{"formula": "amorphous In-Ga-Zn oxide (In:Ga:Zn = 3:1:1)", "case": "nearest metal to an H on metal at an O vacancy holding two H (charge +2)", "xc": "LAK on r2SCAN geometries", "remark": "such values missed their lab check, which had only other elements; a learned potential made the glass", "4-site mean of the magnitude of C_Q = eQV_zz/h for In-115 where the atom in question is In [MHz]": 180, "¹¹⁵In quadrupole coupling e²qQ/h (C_Q), smallest magnitude among 4 sites occupied by In [MHz]": 82, "¹¹⁵In C_Q magnitude (max. of 4 In sites) [MHz]": 315, "variability (1 SD) in the magnitude of the ¹¹⁵In QCC (C_Q) across 4 In-occupied sites [MHz]": 100}
{"formula": "amorphous InZnO_x (In/Zn = 5/1)", "case": "metal with a share of the trapped electrons at an O vacancy holding one H (charge -1; with two electrons trapped on metals)", "xc": "HSE06 on r2SCAN geometries", "remark": "such values missed their lab check, which had only other elements; a learned potential made the glass; most sites may ionize in a larger cell; some sites aren't minima in HSE06; most sites are probably less stable than at charge +1", "21-site mean of the magnitude of C_Q = eQV_zz/h for In-115 where the atom in question is In [MHz]": 259, "¹¹⁵In quadrupole coupling e²qQ/h (C_Q), smallest magnitude among 21 sites occupied by In [MHz]": 164, "¹¹⁵In C_Q magnitude (max. of 21 In sites) [MHz]": 440, "variability (1 SD) in the magnitude of the ¹¹⁵In QCC (C_Q) across 21 In-occupied sites [MHz]": 73, "5-site mean of the magnitude of C_Q = eQV_zz/h for In-115 bound to 3 O [MHz]": 306, "12-site mean of the magnitude of C_Q = eQV_zz/h for In-115 bound to 4 O [MHz]": 229}
{"formula": "amorphous InGaO_x (In/Ga = 2/1)", "case": "nearest metal to an H on metal at interstitial H (charge -1)", "xc": "LAK on r2SCAN geometries", "remark": "such values missed their lab check, which had only other elements; a learned potential made the glass; some sites include a lasting rearrangement of the glass; most sites probably have a lower form", "mean ¹¹⁵In abs(C_Q), 3 sites bonded to 6 O and 1 H [MHz]": 275}
{"formula": "amorphous In-Zn oxide (In:Zn = 1:1)", "case": "metal with a share of the trapped electrons at an O vacancy holding one H (charge -1; with two electrons trapped on metals)", "xc": "LAK on r2SCAN geometries", "remark": "such values missed their lab check, which had only other elements; a learned potential made the glass; most sites may ionize in a larger cell; some sites aren't minima in HSE06; most sites are probably less stable than at charge +1", "20-site mean of the magnitude of C_Q = eQV_zz/h for In-115 where the atom in question is In [MHz]": 273, "¹¹⁵In quadrupole coupling e²qQ/h (C_Q), smallest magnitude among 20 sites occupied by In [MHz]": 56, "¹¹⁵In C_Q magnitude (max. of 20 In sites) [MHz]": 533, "variability (1 SD) in the magnitude of the ¹¹⁵In QCC (C_Q) across 20 In-occupied sites [MHz]": 121, "10-site mean of the magnitude of C_Q = eQV_zz/h for In-115 bound to 4 O [MHz]": 268, "4-site mean of the magnitude of C_Q = eQV_zz/h for In-115 bound to 5 O [MHz]": 175}